According to optB86b-vdW, the (010) caesium peroxide surface in Immm, no. 71 (12.7 Å thick film) (remark: doubtful: it includes the strain energy of another functional's geometry) has a surface energy of 0.30 J/m2. At the DFT (PBE) level, the (11-20) N-phase sodium niobium oxide surface (8.1 Å thick film) (remark: doubtful: it includes the strain energy of another functional's geometry) shows a surface energy of 0.97 J/m2. Measurements on Ta (Im-3m) find a mean surface energy of 2.5 J/m² (solid-vapor, at the melting point). According to DFT-LDA, the (111) tantalum metal surface in Im-3m, no. 229 (5.7 Å thick film) (remark: doubtful: it includes the strain energy of another functional's geometry) has a surface energy of 3.02 J/m2. According to EAM (force field), the (100) PtCu2 surface in I4/mmm, no. 139 (5.5 Å thick film) has a surface energy of 2.33 J/m2. According to DFT (PBE), the (100) strontium zirconium oxide surface in Pnma, no. 62 (11.8 Å thick film) has a surface energy of 1.08 J/m2. According to r2SCAN meta-GGA, the (110) CsCl-type ZrRu surface (18.3 Å thick film) has a surface energy of 2.26 J/m2. At the DFT (PBEsol) level, the (010) indium monoiodide surface in Cmcm, no. 63 (6.2 Å thick film) shows a surface energy of 0.14 J/m2. Measurements on Fe (bcc, Im-3m) find a mean surface energy of 2.1 J/m². At the EAM (force field) level, the (001) bcc elemental iron surface (7.2 Å thick film) shows a surface energy of 2.46 J/m2.